First-principles data

When Ga substituting for Zn at the 180° domain wall on (11-20) in wurtzite ZnO ((11-20) armchair IDB, defect in the +1 charge state, 116 Å² of wall per defect, wall constrained to stay flat while moving) is calculated with r²SCAN+rVV10 (remark: not checked against measurements; uncorrected for its images' field, which can attract the wall), the energy barrier for the domain wall to step through the defect in the easier direction is 1.019 eV, the activation energy for the domain wall to step through the defect (harder direction) is 1.019 eV, the highest overall energy barrier for domain-wall motion past the defect in the easier direction is 1.041 eV and the overall energy barrier for the domain wall to pass the defect, harder direction is 1.042 eV.

When a regular Si-Si bond near the interface of SiO2 on Si0.75Ge0.25(001) strained to Si (1.4 Å into the Si0.75Ge0.25 from interface 1, at a site bonded to 1 O + 3 Si, Fermi level at the VBM of Si0.75Ge0.25) is calculated with HSE06 (remark: one site in one model; not checked against measurements), the formation energy from the neutral site as built, charge +2 is 1.68 eV and the formation energy from the neutral site as built, charge 0 is 0.00 eV.

We ran DD-r²SCAN on a vacancy of La in hexagonal La2O3 (P-3m1) (net spin 0 μB at charge -1 and 1 μB at charge -2, in a metastable form at charge -2) (remark: one charge is never the lowest (negative U)) and found that its generalized coordinate change ΔQ, charge states -1/-2 is 4.79 amu^½ Å and its max. atomic displacement, -1/-2 is 0.82 Å.

We ran DD-RSH-CAM on Zn at the Mg position (Zn_Mg) in tetragonal MgF2 and found that its ZPL energy for electron capture by the +1 charge state is 11.75 eV, its E_rel (e⁻ capture at q = +1) is 2.36 eV, its mean phonon energy Eph for capture of an electron by the +1 charge state is 68 meV, its S (Huang–Rhys, lower bound) for e⁻ capture at q = +1 is 34.7, its classical nonradiative multiphonon (NMP) barrier for electron capture in charge state +1 is 9.33 eV and its Eem (radiative e⁻ capture, initial charge +1) is 9.38 eV.

We ran HSE06 ΔSCF on a Si atom (bonded to 1 O at 1.65 Å and 3 Si at 2.34 to 2.38 Å; 5.0 Å from the defect's centre; 2.3 Å into the Si from the interface) at interstitial H (charge 0; spin moment 1 μB; 0.4 Å into the Si from the interface) in a stack of Si4O5N2/Si(001) (remark: atoms' shifts narrowly missed their lab check; one small model of the interface; the mean of any spin-split line; the frozen core made Si's shifts 12% too large in test molecules) and found that its Si 2p binding energy shift with respect to the average in the interior of defect-free silicon is 0.53 eV.

When the reactant complex of the gas-phase protolysis Zn(C2H5)2 + CH3CH(CH3)OH → Zn(CH3CH(CH3)O)(C2H5) + C2H6 (singlet) is calculated with ωB97X-D3(BJ), the interatomic distance R(Zn-C) for the bond cleaved during the reaction is 1.97 Å, the bond order (Mayer) of the Zn–C bond broken on going from reactants to products is 0.95, the interatomic distance R(H-O) for the bond cleaved during the reaction is 0.97 Å, the bond order (Mayer) of the H–O bond broken on going from reactants to products is 0.95, the Zn–O distance (bond formed in the reaction) is 2.35 Å and the Mayer bond order for the zinc–oxygen bond established in the course of the reaction is 0.14.

We ran r²SCAN with HSE06 band edges on Be at the Si position (Be_Si) in alpha-Si3N4 (P31c, trigonal) (6c site, 4 N neighbors, mean distance 1.73 Å, chemical potentials giving the lowest formation energy: Δμ(Be) = -1.92 eV, Δμ(Si) = -1.6 eV (elemental references)) (remark: not checked against measurements) and found that its ΔEf(q = 0) with the Fermi energy at the VBM is 4.38 eV, its ΔEf(q = -1) with the Fermi energy at the VBM is 5.38 eV, its ΔEf(q = -2) with the Fermi energy at the VBM is 7.24 eV and its defect formation energy at mid-gap is 1.11 eV.

We ran transition-state theory on HSE06-D3(BJ)//r²SCAN+rVV10 on the reaction O-[C3H9Si]* + MoO2Cl2 → O-MoOCl2(O[C3H9Si])* at a full inhibitor layer of (dimethylamino)trimethylsilane (bound by SiMe3(NMe2) + H* → SiC3H9* + C2H7N; 2.7 per nm²), less one molecule per cell, on native oxide of molybdenum, modeled as amorphous MoO3 with 4.1 OH per nm² (supercell area 1.46 nm², p_gas = 10 Pa) (remark: not checked against measurements; from a constrained structure, not a true saddle; one patch of a glass that a learned potential made; with estimated vibrations) and found that its log10 of the rate constant from the adsorbed state in s⁻¹ at 400 °C is -6.0.

When Mo2RuB2 (Pnnm, orthorhombic) (r²SCAN geometry, c < a < b setting) is calculated with HSE06, the areal ballistic conductance for transport normal to the (111) plane is 0.712 ×10¹⁵ S/m².

We ran r²SCAN+rVV10 on the reaction CF3COOH → O2CCF3* + H* (with the H going to the surface's N) on bare TiN(100) (1.16 nm² cell) (remark: not checked against measurements) and found that its reaction energy from the separated reactants to the adsorbed products is -2.09 eV.

When W at the Hf position (W_Hf) in baddeleyite-type HfO2 (total magnetic moment 2 μB for q = -2 and 1 μB for q = -3, metastable configuration at q = -3) is calculated with DD-r²SCAN (remark: one charge is never the lowest (negative U); the same atoms are lower as another defect; the host also self-traps holes; such values missed their lab check), the emission FWHM at 0 K for hole capture in charge state -3 is 0.48 eV.

We ran r²SCAN on an O atom (bonded to 3 In and 1 Ga; 3.48 Å from the defect) at an O vacancy (charge +2; the missing O was bonded to 2 In and 1 Ga; nearest metals In at 2.6 Å, In at 2.6 Å, Zn at 2.8 Å, In at 2.9 Å and Ga at 3.1 Å) in amorphous InGaZnO4 (cooled at 270 K/ps) (remark: not checked against measurements; a learned potential made the glass; without the cell's charged background, about 0.2 eV higher per unit of positive charge; with the core hole its sign may differ) and found that its initial-state ΔBE(O 1s) vs. the O mean in the defect-free film is 0.49 eV and its ΔEB(O 1s, initial state) with respect to the same site in the defect-free cell is 0.09 eV.